Simulation summary

Q: What does r2SCAN give for MgCu2AlSi3AsP8 [P-4]?
A: The E_form is -0.3 eV per atom.

Task: estimate the r2SCAN+rVV10 result for Ca₁₀V₆O₂₅ [P6̄].
Answer: E_form -3.1 eV per atom

Q: What does HSE06 give for BiIn₇Ga₁₆N₂₄ [Pm]?
A: The E_form is -0.3 eV per atom.

Q: What does r2SCAN+rVV10 give for Sr₅Al₅Ge [P6̄m2]?
A: The E_form is -0.4 eV per atom.